CaMg3F8 [Pm-3m] / HLE16 / calculated VBM–CBM gap: 8.86 eV
SrNi2Si2N [I4/mmm] / HSE06 / calculated VBM–CBM gap: 0.00 eV